Calculated properties

A sheet of Sn4Se3STe4 (-1% biaxial strain in its plane) was studied in DFT (PBE) (remark: doubtful), where its E(ε) − E(0) equals 2.262 meV atom⁻¹.
Within MACE-MPA-0+D3(BJ) (machine-learned potential), wurtzite AlP (P63mc) (-2.4% biaxial strain in the (11-20) plane) is found to have an E(ε) − E(0) of 11.87 meV atom⁻¹ and an average in-plane stress (tensile positive) of -3.806 GPa.
A sheet of GeBi2Te4 (+3% biaxial strain in its plane) was studied in PET-OMAD-S (machine-learned potential), where its E(ε) − E(0) equals 8.942 meV atom⁻¹ and its average in-plane stress (tensile positive) equals 2.004 N/m.
tetragonal thallium monotelluride (I4/mcm, #140) ((100) plane strained biaxially by +1%) was studied in MACE-MPA-0 (machine-learned potential), where its E(ε) − E(0) equals 0.748 meV atom⁻¹ and its average in-plane stress (tensile positive) equals 0.340 GPa.
monoclinic CdO<sub>4</sub>Zn<sub>3</sub> (Pm, #6) ((001) plane strained biaxially by -3%) was studied in HSE06 hybrid DFT (remark: doubtful: it includes the strain energy of another functional's geometry), where its E(ε) − E(0) equals 1.887 meV atom⁻¹.
orthorhombic NbP<sub>2</sub>Ta (Imm2, #44) ((010) plane strained biaxially by -1%) was studied in DFT (PBEsol), where its E(ε) − E(0) equals 3.432 meV atom⁻¹ and its average in-plane stress (tensile positive) equals -3.399 GPa.
monoclinic InMg<sub>2</sub>O<sub>6</sub>V (Cc, #9) ((001) plane strained biaxially by +1%) was studied in r2SCAN meta-GGA, where its E(ε) − E(0) equals 1.076 meV atom⁻¹ and its average in-plane stress (tensile positive) equals 1.618 GPa.
Within DFT (PBEsol), tetragonal As<sub>2</sub>In<sub>6</sub>P<sub>3</sub>Sb (P-4m2, #115) (+3% shear deformation between [100] and [001]) is found to have an E(ε) − E(0) of 2.690 meV atom⁻¹ and a shearing stress (τ) of 1.043 GPa.
trigonal Al<sub>2</sub>GaN<sub>3</sub> (P3m1, #156) ((11-20) plane strained biaxially by -1%) was studied in PET-OMat-S (machine-learned potential), where its E(ε) − E(0) equals 2.953 meV atom⁻¹ and its average in-plane stress (tensile positive) equals -4.301 GPa.
rhombohedral GeSe<sub>2</sub>Sn (R-3m, #166) ([1-100] axis strained uniaxially by -0.75%) was studied in DFT (PBE), where its E(ε) − E(0) equals 0.316 meV atom⁻¹ and its σ (uniaxial, tension positive) equals -0.528 GPa.
K5CuSe3 (P-62m) (-0.75% biaxial strain in the (0001) plane) was studied in DFT (PBEsol), where its E(ε) − E(0) equals 0.731 meV atom⁻¹ and its average in-plane stress (tensile positive) equals -0.406 GPa.
C (Fd-3m) (+1.5% uniaxial strain along [001]) was studied in Tersoff (force field), where its E(ε) − E(0) equals 4.150 meV atom⁻¹ and its σ (uniaxial, tension positive) equals 15.58 GPa.
Within DFT-LDA, trigonal AlGaP<sub>2</sub> (P3m1, #156) ([0001] axis strained uniaxially by -1.5%) is found to have an E(ε) − E(0) of 2.492 meV atom⁻¹ and a σ (uniaxial, tension positive) of -2.621 GPa.
Within PET-MAD-S 1.6 (machine-learned potential), InGaPAs (P3m1) (-1% uniaxial strain along [0001]) is found to have an E(ε) − E(0) of 1.048 meV atom⁻¹ and a σ (uniaxial, tension positive) of -1.354 GPa.
Within r2SCAN meta-GGA, triclinic CSi<sub>7</sub>Sn<sub>2</sub> (P1, #1) (+2.4% biaxial strain in (001), no Poisson relaxation) is found to have an E(ε) − E(0) of 13.81 meV atom⁻¹ and an average in-plane stress (tensile positive) of 4.397 GPa.
Within GFN1-xTB (tight binding), tetragonal AsGa<sub>4</sub>P<sub>2</sub>Sb (I-4, #82) ((110) plane strained biaxially by -0.8%) is found to have an E(ε) − E(0) of 1.174 meV atom⁻¹ and an average in-plane stress (tensile positive) of -0.985 GPa.
monoclinic Al<sub>8</sub>As<sub>7</sub>Sb (Pm, #6) ([010] axis strained uniaxially by -2.4%) was studied in GFN1-xTB (tight binding), where its E(ε) − E(0) equals 3.114 meV atom⁻¹ and its σ (uniaxial, tension positive) equals -1.985 GPa.
TaMoNbWN4 (Pmm2) (+1.5% shear strain between [100] and [010]) was studied in CHGNet 0.3.0 (machine-learned potential), where its E(ε) − E(0) equals 0.494 meV atom⁻¹ and its shearing stress (τ) equals 0.962 GPa.
Within DFT (PBEsol), TiSiO4 (Cmmm) (-1% uniaxial strain along [001]) is found to have an E(ε) − E(0) of 1.359 meV atom⁻¹ and a σ (uniaxial, tension positive) of -4.745 GPa.
Within EAM (force field), orthorhombic Al<sub>2</sub>Ti (Cmmm, #65) ([010] axis strained uniaxially by +2%) is found to have an E(ε) − E(0) of 2.256 meV atom⁻¹ and a σ (uniaxial, tension positive) of 2.182 GPa.
Bi2Te3 (R-3m) (+2% biaxial strain in the (0001) plane) was studied in r2SCAN+rVV10, where its E(ε) − E(0) equals 5.534 meV atom⁻¹ and its average in-plane stress (tensile positive) equals 1.250 GPa.
NbMoN2 (P-3m1) (-2% uniaxial strain along [0001]) was studied in PET-OMat-S (machine-learned potential), where its E(ε) − E(0) equals 7.184 meV atom⁻¹ and its σ (uniaxial, tension positive) equals -10.65 GPa.
tetragonal HfO<sub>8</sub>Ti<sub>3</sub> (P-4m2, #115) ((100) plane strained biaxially by +0.5%) was studied in GFN1-xTB (tight binding), where its E(ε) − E(0) equals -0.537 meV atom⁻¹ and its average in-plane stress (tensile positive) equals -1.029 GPa.
Within PET-OMAD-S (machine-learned potential), willemite-II Si3N4 (I-43d) (-2.4% biaxial strain in the (111) plane) is found to have an E(ε) − E(0) of 21.22 meV atom⁻¹ and an average in-plane stress (tensile positive) of -15.15 GPa.
zinc-blende ZnS (+2.4% axial strain along [111] at fixed cross-section) was studied in WC, where its E(ε) − E(0) equals 4.914 meV atom⁻¹ and its σ (uniaxial, tension positive) equals 3.367 GPa.
tetragonal PTO (P4mm, #99) ([001] axis strained uniaxially by -1.5%) was studied in DFT (PBE), where its E(ε) − E(0) equals 0.436 meV atom⁻¹ and its σ (uniaxial, tension positive) equals -0.401 GPa.
Within MEAM (force field), rock-salt TiC (Fm-3m) (+2% uniaxial strain along [001], other dimensions held) is found to have an E(ε) − E(0) of 6.648 meV atom⁻¹ and a σ (uniaxial, tension positive) of 9.587 GPa.
hexagonal Co<sub>6</sub>NbTa (P-6m2, #187) ([0001] axis strained uniaxially by -1.2%) was studied in PET-OMat-S (machine-learned potential), where its E(ε) − E(0) equals 1.729 meV atom⁻¹ and its σ (uniaxial, tension positive) equals -3.933 GPa.
Within DFT (PBE), rhombohedral AlN<sub>5</sub>Sc<sub>4</sub> (R-3m, #166) ((0001) plane strained biaxially by +2%) is found to have an E(ε) − E(0) of 12.47 meV atom⁻¹ and an average in-plane stress (tensile positive) of 9.092 GPa.
Within SevenNet-l3i5 (machine-learned potential), hcp copper (+2.25% biaxial strain in (10-10), no Poisson relaxation) is found to have an E(ε) − E(0) of 11.74 meV atom⁻¹ and an average in-plane stress (tensile positive) of 6.584 GPa.
monoclinic FeNiPdPt (P2/m, #10) ([100] axis strained uniaxially by +3%) was studied in EAM (force field), where its E(ε) − E(0) equals 5.018 meV atom⁻¹ and its σ (uniaxial, tension positive) equals 4.314 GPa.
Within MACE-MPA-0 (machine-learned potential), spinel tricobalt tetrasulfide (+1.5% biaxial strain in (001), no Poisson relaxation) is found to have an E(ε) − E(0) of 5.483 meV atom⁻¹ and an average in-plane stress (tensile positive) of 3.910 GPa.